Simulation summary

According to DFT-HSE06, interstitial H in amorphous InGaZnO4 (168-atom sample no. 1, Fermi level at the conduction band minimum, against ½H2) (remark: a learned potential made the glass; the activation energy is too high, to judge by measurements; the highest saddle's energy is only estimated) has a formation plus migration energy for long-range diffusion, from the lowest-energy site, charge state +1 of 0.37 eV.